Crystal  Space group  Functional  V/N [A^3/atom]
AcCuOSe  P4/nmm  HSE06  19.5